sphalerite-type AlN with B and Gd occupying 8.33% and 8.33% of the cation sublattice, respectively, no applied stress, one SQS realization with cell contents Al₄₀B₄Gd₄N₄₈
functional: r²SCAN+rVV10
average Bader charge per Al atom: 2.48 e
average Bader charge per Gd atom: 1.83 e
average Bader charge per B atom: 2.14 e
average Bader charge per N atom: -2.40 e

Mg-Sn co-doped h-BN-like AlN (16.7% Mg, 16.7% Sn of cation sites), constrained to be planar, no applied stress, one SQS realization with cell contents Al₃₂Mg₈Sn₈N₄₈
functional: r²SCAN+rVV10
average Bader charge per Al atom: 2.52 e
average Bader charge per Mg atom: 1.71 e
average Bader charge per Sn atom: 2.15 e
average Bader charge per N atom: -2.32 e

wurtzite-type AlN with strontium substituted on 25% and germanium on 25% of the cation sites, no applied stress, one SQS realization with cell contents Al₂₄Sr₁₂Ge₁₂N₄₈
functional: r²SCAN+rVV10
average Bader charge per Al atom: 2.48 e
average Bader charge per Sr atom: 1.44 e
average Bader charge per Ge atom: 1.98 e
average Bader charge per N atom: -2.10 e

layered hexagonal (held flat) AlN with Mg on 25% of the cation sites and W on 8.33% of the cation sites, stress-free, one quasi-random Al32Mg12W4N48 cell
functional: r²SCAN+rVV10
average Bader charge per Al atom: 2.52 e
average Bader charge per W atom: 2.51 e
average Bader charge per Mg atom: 1.71 e
average Bader charge per N atom: -2.31 e